DFT results

Formula & Space group & System & Theory & Result & lab value \\
\hline
BAlAs2 & Pmm2 & +3% biaxial strain in the (001) plane, other dimensions held & r2SCAN & minimum optical phonon frequency ω$_{min}$ at the Γ point (imaginary modes negative) 85.46 cm⁻¹ & - \\
Cd4SeTe3 & Pm & -1.5% biaxial strain in the (001) plane & PBEsol & minimum optical phonon frequency ω$_{min}$ at the Γ point (imaginary modes negative) 24.15 cm⁻¹ & - \\
OsSi4As4 & P1 & - & PBEsol & minimum optical phonon frequency ω$_{min}$ at the Γ point (imaginary modes negative) 130.4 cm⁻¹; average ε$_{∞}$ 16.70; mean long-wavelength refractive index 4.087 & - \\
La$_{3}$Tl$_{3}$S$_{3}$TeSe$_{2}$ & Cm, no. 8 & - & r2SCAN & minimum optical phonon frequency ω$_{min}$ at the Γ point (imaginary modes negative) 29.97 cm⁻¹; average ε$_{∞}$ 6.835; mean long-wavelength refractive index 2.614 & - \\
Ta$_{8}$Ge$_{3}$C & P422, no. 89 & - & MACE-MPA-0 (machine-learned potential) & minimum optical phonon frequency ω$_{min}$ at the Γ point (imaginary modes negative) 72.00 cm⁻¹ & - \\
Cl & Cmce & - & optB86b-vdW & minimum optical phonon frequency ω$_{min}$ at the Γ point (imaginary modes negative) 43.85 cm⁻¹ & - \\
HfAgZn$_{2}$ & F$\bar{4}$3m, no. 216 & - & PBEsol & minimum optical phonon frequency ω$_{min}$ at the Γ point (imaginary modes negative) 128.4 cm⁻¹; e-ph coupling constant 0.466; electron MFP at 300 K 6.095 nm & - \\
2H-elemental silicon & - & +3% equibiaxial strain in (10$\bar{1}$0) & r2SCAN & minimum optical phonon frequency ω$_{min}$ at the Γ point (imaginary modes negative) 119.0 cm⁻¹; average lattice thermal conductivity at 300 K 109.5 W m-1 K-1; κ$_{L}$ (⊥ c, 300 K) 114.2 W m-1 K-1; lattice thermal conductivity κ$_{L}$ along c at 300 K 100.1 W m-1 K-1; orientation-averaged phonon thermal conductivity at 300 K for isotopically pure material 117.9 W m-1 K-1 & unstrained Si (Fd-3m): thermal conductivity = 1.57 W/(cm K) (rounded guide value); unstrained Si (diamond cubic, Fd-3m): thermal conductivity = 150 W/(m K) (300 K); unstrained Si (diamond, Fd-3m): thermal conductivity = 1.48 W/(cm K), or 148 W/(m K) (300 K) \\
Cd$_{3}$HgS$_{2}$Te$_{2}$ & R3m, no. 160 & - & r2SCAN & minimum optical phonon frequency ω$_{min}$ at the Γ point (imaginary modes negative) 18.00 cm⁻¹ & - \\
Sc$_{2}$AlGaN$_{4}$ & C2/m, no. 12 & - & PET-OMat-S (machine-learned potential) & minimum optical phonon frequency ω$_{min}$ at the Γ point (imaginary modes negative) 134.5 cm⁻¹ & - \\
Bi2O2S & C2/c & - & PBEsol & minimum optical phonon frequency ω$_{min}$ at the Γ point (imaginary modes negative) 54.02 cm⁻¹; average ε$_{∞}$ 10.30; mean long-wavelength refractive index 3.210 & - \\
CdZnGeO4 & Imma & - & PBEsol & minimum optical phonon frequency ω$_{min}$ at the Γ point (imaginary modes negative) 59.48 cm⁻¹ & - \\
MoPt2-type VPt2 & Immm & -2.25% biaxial strain in the (010) plane & HSE06 & minimum optical phonon frequency ω$_{min}$ at the Γ point (imaginary modes negative) 111.0 cm⁻¹ & - \\
Li3AsSe3S & Cm & - & PET-MAD-S 1.6 (machine-learned potential) & minimum optical phonon frequency ω$_{min}$ at the Γ point (imaginary modes negative) 60.96 cm⁻¹ & - \\
Na$_{2}$RbRhCl$_{6}$ & R3, no. 146 & - & PBEsol & minimum optical phonon frequency ω$_{min}$ at the Γ point (imaginary modes negative) 56.99 cm⁻¹ & - \\
Al2BP3 & P3m1 & - & PBEsol & minimum optical phonon frequency ω$_{min}$ at the Γ point (imaginary modes negative) 87.83 cm⁻¹; average lattice thermal conductivity at 300 K 29.55 W m-1 K-1; κ$_{L}$ (⊥ c, 300 K) 29.92 W m-1 K-1; lattice thermal conductivity κ$_{L}$ along c at 300 K 28.80 W m-1 K-1; orientation-averaged phonon thermal conductivity at 300 K for isotopically pure material 29.66 W m-1 K-1 & - \\